{"compound": "clean Pt(111) single-crystal surface", "system": "ordered monolayer of the thiol C2H6S (R-SH → RS* + ½ H2, R = ethyl)", "method": "r2SCAN+rVV10 on rev-vdW-DF2 geometries", "remark": "not checked against measurements; a small difference, which magnifies errors", "incremental reaction energy per added molecule (3.75 → 4.28 nm⁻², negative if exothermic) [eV]": -1.6, "incremental reaction energy per added molecule (4.28 → 5.00 nm⁻², negative if exothermic) [eV]": -1.4}
{"compound": "amorphous indium-zinc oxide (1:1 In:Zn)", "system": "In atom (bonded to 4 O; to 5 O without the defect; 2.65 Å from the defect) at an O vacancy (charge 0; the missing O was bonded to 3 In; nearest metals In at 2.0 Å, In at 2.3 Å, In at 2.6 Å, Zn at 3.2 Å and Zn at 3.3 Å)", "method": "r²SCAN", "remark": "such values missed their lab check, which had only other elements; a learned potential made the glass; it may ionize in a larger cell", "¹¹⁵In C_Q [MHz]": -117, "ηQ": 0.32}
{"compound": "Ba-doped rock-salt CaO (2 Ba replacing Ca in 16 formula units)", "system": "one quasi-random cell, stress-free, space group Fmmm, pseudocubic axes a ≤ b ≤ c", "method": "PBEsol on r2SCAN+rVV10 geometries", "remark": "this method missed its lab check", "high-frequency dielectric constant along a": 3.95, "ε∞ (E ∥ b)": 3.95, "high-frequency dielectric constant along c": 3.95}
{"compound": "cubic yttrium oxide", "space_group": "#206", "system": "Ni_Y, charge -1, spin 1, on the Y site with 6 O at a mean 2.28 Å, about S6 symmetry, nucleus: O with 3 Y at 2.22 to 2.29 Å and 1 Ni at 2.24 Å, 2.24 Å from the atom with the most spin, mean of 6 alike", "method": "PBEsol on HSE06 geometries", "Fermi contact hyperfine coupling a_iso of ¹⁷O [MHz]": -14.8, "¹⁷O anisotropic HFCC A_aniso (A∥ = A_iso + 2A_aniso) [MHz]": -5.43, "¹⁷O quadrupole coupling constant [MHz]": -2.79, "spin-up minus spin-down electron count in the atom's Voronoi cell [electrons]": 0.063}
{"compound": "S diffusion along the Σ7 (21-30)[0001] symmetric tilt grain boundary in hcp Ru", "method": "RPBE", "remark": "the same calculation in r2SCAN missed its lab check", "activation energy for diffusion along [0001] (including any defect formation energy) [eV]": 1.13}
{"compound": "wurtzite aluminum nitride", "space_group": "#186", "system": "O_N-B_Al associate, charge 0, spin 1/2, about Cs symmetry, nucleus: Al with 4 N at 1.87 to 1.90 Å, 4.82 Å from the atom with the most spin, mean of 2 alike", "method": "DD-PBE0 on HSE06 geometries", "aluminum-27 nuclear quadrupole coupling eQV_zz/h [MHz]": 2.26, "spin-up minus spin-down electron count in the atom's Voronoi cell [electrons]": 0.005}
{"compound": "hydroxylated bixbyite In2O3(111) surface with 3.4 bridging OH groups per nm²", "system": "O atom (in CH4InO; bonded to H and In; accepting an H bond from O) of the adsorbed product of the step O-InMe2* + H2O → O-InMe(OH)* + CH4 (earlier: InMe3 binds at O-H and loses Me as CH4), adsorption density 0.56 nm⁻²", "method": "r2SCAN+rVV10", "remark": "the product may have lower forms", "O-H bond distance [angstrom]": 0.96, "O-In bond distance [angstrom]": 2.07, "length of the hydrogen bond accepted from oxygen, measured between H and the acceptor [angstrom]": 1.73, "vertical distance above the highest heavy atom of the adsorbate-free surface [angstrom]": 1.9}
{"compound": "oxidation of the Si–C bond in Si(OH)2F-CH3 (a cluster model of a low-k organosilicate dielectric) by aqueous H2SO5", "system": "3 extra explicit H2O, preassociated etchant at 1 mol/L, multistep oxidation", "method": "ωB97M-V/C-PCM//B3LYP-D4", "remark": "this method missed its lab check", "relative Gibbs energy of the pre-reactive complex (25 °C, separated reactants as zero) [kJ mol⁻¹]": 15.1, "ΔG(separated reactants → intermediate adduct) at 25 °C [kJ mol⁻¹]": 64.5, "ΔG of the product complex vs. separated reactants (25 °C) [kJ mol⁻¹]": -317.9}
{"compound": "amorphous TeO2 network", "system": "reaction Te-O + HF → Te-F + H-O of one molecule with one Te-O bond, for cleavage of one 2.13 Å bond selected for a low transition-state energy, where the attacked Te has 4 O neighbors and the departing O has 2 Te neighbors, with an Te–O–Te angle of 112°", "method": "r2SCAN on r2SCAN+rVV10 geometries", "remark": "the same calculation in r2SCAN+rVV10 missed its lab check on reaction energies; a learned potential made the glass; the molecule splits at another bond first", "E(product) − E(empty glass) − E(free molecule) [eV]": -0.61}
{"compound": "Si(100)-(2×1) slab with one NH2 at the same end of every dimer in a row and one H at the opposite end", "system": "Si atom (in H2ISi; bonded to 2 H and I, and to N of the surface) of reacted SiH2I2 (split into H2ISi (on N) and I (with no bond to the surface)), adsorption density 0.85 nm⁻²", "method": "HSE06 ΔSCF on r2SCAN+rVV10 geometries", "remark": "not checked against measurements; other products may be lower", "Si 2p3/2 XPS chemical shift vs. Si bonded to 2 H and 2 I in SiH2I2 vapor [eV]": -1.64}
{"compound": "reaction Hf(CH3)2Cp2* → Hf(cyclo[CCHCHCHCH])(CH3)2(Cp)* + H* on Si-terminated HfSi(210) (axes b < c < a)", "method": "harmonic transition-state theory on r2SCAN+rVV10//rev-vdW-DF2", "remark": "the same calculation in rev-vdW-DF2 missed its lab check on barriers; an adsorbate's ring lies on the surface, and has nearly left its metal", "log10 of the reverse rate coefficient in s⁻¹ per surface site at 300 °C, for unit coverages of the reacting species": 1.4}
{"compound": "bare (111)B face of GaAs reconstructed with 2×2 periodicity", "system": "neutral Te atom on As's site, lateral cell area of 1.66 nm²", "method": "HSE06-D3(BJ)//r2SCAN+rVV10", "remark": "r2SCAN+rVV10 missed its lab check; the dopant has lost some of that site's bonds", "segregation energy from the fifth atomic layer to a top-layer site that bears an adatom (negative if favourable) [eV]": -0.83}
{"compound": "gaseous RhFCl2", "system": "name: dichlorofluororhodium", "method": "G0W0@ωB97X-D3(BJ)//ωB97X-D3(BJ)", "remark": "not checked against measurements", "binding energy of occupied level 25, counted from the highest, with levels of like energy grouped [eV]": 25.8, "binding energy of occupied level 26, counted from the highest, with levels of like energy grouped [eV]": 35.8}
{"compound": "β-silicon nitride", "system": "P_Si, each chemical potential set to the energy per atom of the pure element", "method": "HSE", "remark": "an unsure finite-size correction; not checked against measurements", "E_f(q = -5, EF = E_VBM) [eV]": 29.54}
{"compound": "reaction 5 Al(CH3CH(CH2)CH3)3(g) + ScCp2Cl(g) → Al3Sc(s) + AlCp(g) + AlCl(g) + CpH(g) + 15 CH3C(CH2)CH3(g) + 7 H2(g)", "method": "CCSD(T) with measured sublimation enthalpies and rev-vdW-DF2's formation energy of the solid", "ΔH(298 K) of reaction [eV]": 13.38}
{"compound": "HfSiO4", "space_group": "I41/amd", "system": "Er on Si's site", "method": "HSE", "remark": "not checked against measurements", "zero-phonon transition energy for electron capture by the q = 0 defect [eV]": 5.61, "E_rel (e⁻ capture at q = 0) [eV]": 1.68, "average phonon energy ⟨ħω⟩ for electron trapping at a defect of charge 0 [meV]": 87, "configuration-coordinate crossing-point barrier for electron capture by the 0 charge state [eV]": 2.29, "emission peak energy for radiative electron capture in charge state 0 [eV]": 3.92, "free-to-bound emission linewidth at 300 K (electron capture in charge state 0) [eV]": 0.93}
{"compound": "hafnium oxide", "space_group": "#29", "system": "Y_Hf-La_Hf associate, charge -1, spin 1/2, about C1 symmetry, nucleus: O with 3 Hf at 2.11 to 2.24 Å and 1 La at 2.43 Å, 4.59 Å from the atom with the most spin", "method": "DD-PBE0 on HSE06 geometries", "remark": "this charge is never the stable one; the electron may be partly the host's own", "Fermi contact hyperfine coupling a_iso of ¹⁷O [MHz]": -3.34, "¹⁷O anisotropic HFCC A_aniso (A∥ = A_iso + 2A_aniso) [MHz]": -2.72, "¹⁷O quadrupole coupling constant [MHz]": -1.60, "spin-up minus spin-down electron count in the atom's Voronoi cell [electrons]": 0.015}
{"compound": "regular Ga atom (as a self-trapping site) near the interface of amorphous Al2O3 on amorphous InGa3Zn2O8", "system": "1.1 Å into the amorphous InGa3Zn2O8 from interface 1, at a site bonded to 4 O, Fermi level at the VBM of amorphous InGa3Zn2O8", "method": "HSE", "remark": "one site in one model; not checked against measurements", "E_f(0) vs. as-built neutral site [eV]": 0.00}
{"compound": "amorphous In-Ga oxide (In:Ga = 1:5)", "system": "O atom (bonded to 3 Ga at 1.82 to 2.12 Å), defect-free, quenched sample 3", "method": "LAK on r2SCAN geometries", "remark": "such values missed their lab check; a learned potential made the glass; the sign means little, as η is near 1", "electric quadrupole coupling constant C_Q of the O-17 nucleus [MHz]": 4.89}
{"compound": "baddeleyite (zirconia)", "system": "Nb_Zr, charge 0, spin 1/2, about C1 symmetry, nucleus: Zr with 7 O at 2.04 to 2.28 Å, 3.32 Å from the atom with the most spin", "method": "DD-PBE0 on HSE06 geometries", "remark": "hardly checked against measurements for such a metal; the isotropic part lacks core polarization", "⁹¹Zr anisotropic hyperfine coupling constant b (A∥ = a + 2b) [MHz]": -0.41}
{"compound": "reaction AlCpI* → Al(Cp)* + I* on Al-terminated NiAl(100)", "method": "optB88-vdW//rev-vdW-DF2", "remark": "this method puts whole depositions too far uphill; an adsorbate's ring lies on the surface, and has nearly left its metal", "ΔE of reaction with adsorbates at infinite separation [eV]": -0.24}
{"compound": "N2O* → NO* + N* on Rh(111) precovered with 1.3 hfac nm⁻²", "system": "1.57 nm² cell, hfac: hexafluoroacetylacetonate", "method": "r2SCAN+rVV10//rev-vdW-DF2", "remark": "the same calculation in rev-vdW-DF2 missed its lab check on clean surfaces' barriers; the slab's lower magnetic state isn't used; the clean surface's cell may differ in width", "ETS(covered) − ETS(clean), both relative to the gas phase [eV]": 0.12}
{"compound": "HZO", "space_group": "#7", "system": "Ta_Hf-N_O associate, polar orthorhombic phase, Hf and Zr in alternate (001) planes, charge 0, on the O site with 2 Hf at 2.13 to 2.25 Å and 2 Zr at 2.13 to 2.26 Å, atom: Zr with 6 O at 2.05 to 2.28 Å and 1 N at 2.12 Å, 2.1 Å from the defect", "method": "r2SCAN ΔSCF", "remark": "such values missed their lab check, which had only other elements", "Zr 3d binding energy shift with respect to the pristine bulk [eV]": -0.40, "Zr 3d initial-state CLS vs. defect-free bulk [eV]": -0.28, "final-state term of the Zr 3d CLS (referenced to the defect-free bulk) [eV]": -0.12}
{"compound": "amorphous In-Zn oxide (In:Zn = 2:1)", "system": "O atom (bonded to 2 In and 2 Zn; 3.45 Å from the defect) at interstitial H (charge +1; as a hydroxyl; nearest metals In at 2.7 Å, In at 2.8 Å, Zn at 2.8 Å, In at 2.9 Å and In at 3.1 Å)", "method": "r²SCAN", "remark": "such values missed their lab check; a learned potential made the glass", "electric quadrupole coupling constant C_Q of the O-17 nucleus [MHz]": -1.08, "ηQ": 0.62}